{"formula": "Pnma MoO3(100) on R-3c Al2O3(11-23)", "xc": "r2SCAN+rVV10", "ideal work of separation (W_sep) [J/m²]": 0.797, "shortest film–substrate distance [Å]": 1.83, "interfacial dipole shift [eV]": 0.586}